Simulation summary

Within HSE06, Cu on a lattice site (Cu_Si) in Si (charge -2, spin 1/2, about Cs symmetry, nucleus: Si with 1 Cu at 2.27 Å and 3 Si at 2.33 to 2.37 Å, 3.61 Å from the atom with the most spin, mean of 2 alike) (remark: the isotropic part lacks core polarization) is found to have an isotropic ²⁹Si hyperfine coupling a of -53.5 MHz and an axial ²⁹Si hyperfine coupling b (A∥ = a + 2b) of -7.65 MHz.